{"formula": "carbon-doped oxide (SiCOH) with two CH3 for every three Si (amorphous Si27C18O45H54 model)", "case": "one CO molecule, single-cell bottleneck, center-to-nearest-atom distance 1.91 Å in the pristine glass, closest approach 2.48 Å between C and H", "xc": "rev-vdW-DF2 on r2SCAN+rVV10 geometries", "remark": "not checked against measurements; the glass is a bond-switching model; the top is approximate, as no saddle converged", "ETS − E_gas for permeation (TS: highest point of the easiest path through the glass, gas: free-gas reference state) [eV]": -0.01, "Ea for diffusion (highest transition state on the easiest route through the glass vs. the most stable site) [eV]": 0.21}
{"formula": "O-decorated hcp Ru (10 -6 -4 1)/(8 -6 -2 -9) 70° asymmetric GB", "case": "lowest configuration found in the search, areal density 1.99 solute atoms/nm²", "xc": "PBEsol + Landauer transport", "remark": "the same calculation in r2SCAN missed its lab check on pure metals' clean boundaries; the solute changed the boundary's structure", "ΔRA relative to the clean boundary [fΩ m²]": 0.027, "area-specific resistance [fΩ m²]": 0.790, "mean reflection coefficient for electrons arriving from the (10 -6 -4 1) grain [%]": 52.5, "mean reflection coefficient for electrons arriving from the (8 -6 -2 -9) grain [%]": 58.2, "Landauer conductance per unit area [×10¹⁵ S/m²]": 0.7009}
{"formula": "vanadium disilicide", "sg": "P6222", "case": "point defect Si_i, lowest-energy non-dumbbell interstitial found, in an open site", "xc": "PBEsol + dilute-defect thermodynamics with r2SCAN vibrations", "remark": "not checked against measurements", "log10 ceq (per lattice site) at 400 °C, stoichiometric composition": -32.7, "log10 ceq (per lattice site) at 400 °C, Si-rich by 0.2 at.%": -26.7, "log10 ceq (per lattice site) at 400 °C, V-rich by 0.2 at.%": -36.8}
{"formula": "SiO2/Al0.25Ga0.75N (polar faces)", "case": "Si atom (bonded to 4 O at 1.60 to 1.63 Å; 6.0 Å into the amorphous SiO2 from the interface at the N face (000-1) of Al0.25Ga0.75N) in a stack", "xc": "r2SCAN ΔSCF on HSE06 geometries", "remark": "atoms' shifts narrowly missed their lab check; one small model of the interface; the frozen core made Si's shifts 12% too large in test molecules", "Si 2p binding energy shift relative to the average inside the amorphous SiO2 [eV]": -0.04}
{"formula": "wurtzite GaN with Ca on 4.17% of the cation sites and Ta on 2.08% of the cation sites", "case": "stress-free, one quasi-random Ga45Ca2TaN48 cell", "xc": "r2SCAN+rVV10", "mean net Bader charge of Ga [e]": 1.66, "mean net Bader charge of Ca [e]": 1.44, "mean net Bader charge of Ta [e]": 2.52, "mean net Bader charge of N [e]": -1.67}
{"formula": "single Pd adatom at a close-packed step on the W(110) surface", "xc": "RPBE", "remark": "the same calculation in r2SCAN+rVV10 missed its lab check on metal adatoms", "step-foot adsorption energy, E_ads = E(slab+atom) − E(slab) − E(atom) [eV]": -4.133}
{"formula": "ion-pair production in the gas phase (e + AuI2 → AuI⁺ + I⁻ + e)", "xc": "B2GP-PLYP-D3(BJ)//ωB97X-D3(BJ)", "remark": "not checked against measurements", "minimum energy thermochemically required for the reaction at 0 K [eV]": 8.08}
{"formula": "ZrReSi", "sg": "P-62m", "case": "r2SCAN structure", "xc": "r2SCAN + Boltzmann transport with a constant mean free path", "remark": "this method missed its lab check; so anisotropic that a polycrystal's value can lie far from the mean", "low-field Hall coefficient R0 for H ∥ a at T = 295 K [×10⁻¹⁰ m³/C]": 9.12, "ordinary part of the weak-field Hall coefficient at 295 K for H//c (RH < 0 if electron-like) [×10⁻¹⁰ m³/C]": 34.5, "low-field ordinary Hall constant at 295 K, averaged over field directions (positive if hole-like) [×10⁻¹⁰ m³/C]": 17.6}
{"formula": "amorphous SiO2 with 4.1 OH/nm²", "case": "band of the antisymmetric deformation of CH3 bonded to O (4 modes per cell) at the reacting site after the step O-H* + SiPh(OMe)3 → O-SiPh(OMe)2* + MeOH, cell area 1.5 nm²", "xc": "DFT-PBEsol", "remark": "not checked against measurements; one small patch, and a learned potential made the glass; the product may have lower forms", "integrated IR absorption intensity per cell, polarised along the surface normal [km/mol]": 7.2}
{"formula": "Σ25 (430)[001] symmetric tilt grain boundary in CsCl-type IrAl", "xc": "DFT (r2SCAN)", "remark": "a lower structure may exist; may depend on the cell's size", "distance from the centre of the largest interstitial void to the nearest atomic nucleus [Å]": 2.21}
{"formula": "an isolated pair of neutral Na and Cl atoms", "case": "lowest electronic state found, relative to the separate atoms", "xc": "scalar-relativistic LDA", "remark": "not checked against measurements", "interatomic potential at 0.125 Å [eV]": 9562.9, "interatomic potential at 0.15 Å [eV]": 7034.3, "interatomic potential at 0.2 Å [eV]": 4119.8, "interatomic potential at 0.25 Å [eV]": 2586.3, "interatomic potential at 0.3 Å [eV]": 1724.7, "interatomic potential at 0.35 Å [eV]": 1215.0}
{"formula": "two-atom system of uncharged P and Zr in free space", "case": "lowest-energy electronic solution found, head-on encounter, energy as ECM", "xc": "scalar-relativistic Hartree-Fock", "remark": "not checked against measurements", "r_min(E = 1000 eV) [Å]": 0.526, "r_min(E = 3000 eV) [Å]": 0.3522}
{"formula": "adsorbate-free Ir (111) facet", "case": "C atom (bonded to 3 H and N; one of 8 alike) of intact adsorbed Zr(NMe2)4, surface coverage 0.98 nm⁻²", "xc": "PBEsol ΔSCF on r2SCAN+rVV10 geometries", "remark": "not checked against measurements", "C 1s binding energy shift relative to C bonded to 3 H and N in gas-phase Zr(NMe2)4, with the work function of the adsorbate-free surface added [eV]": -0.70}
{"formula": "bcc Mo(211) with one surface Mo vacancy per cell", "case": "periodic surface cell of 146 Å²", "xc": "r2SCAN + Boltzmann transport", "remark": "this method missed its lab check", "complement of the specularity parameter, 1 - p (0 for specular scattering)": 0.648, "(ρ_film − ρ0)·t/2 for a thick film with two identical surfaces, averaged over current directions [μΩ cm nm]": 7.44, "one surface's contribution to (ρ − ρ0)d in a thick film with current along [1-1-1] [μΩ cm nm]": 6.36, "one surface's contribution to (ρ − ρ0)d in a thick film with current along [01-1] [μΩ cm nm]": 8.51, "per-defect diffuse scattering cross section [Å²]": 38.7, "excess ρ·t over the clean surface for a normalized defect density of 1 nm⁻² [μΩ cm nm]": 4.44}
{"formula": "gas-phase dissociation RhCp(C4H6) → RhCp + 1,3-C4H6", "case": "ligand: butadiene", "xc": "B2GP-PLYP-D3(BJ)//ωB97X-D3(BJ)", "remark": "not checked against measurements", "bond dissociation energy D_0 [eV]": 3.76}
{"formula": "the gas-phase reaction [Ge(OMe)2]2 → 2 Ge(OMe)2", "xc": "a collision-limit estimate on PBE0-D3(BJ)", "remark": "not checked against measurements", "upper limit of log10 k∞ (k∞ in s⁻¹) at 200 °C": 8.4, "upper limit of log10 k∞ (k∞ in s⁻¹) at 300 °C": 10.3, "upper limit of log10 k∞ (k∞ in s⁻¹) at 400 °C": 11.7}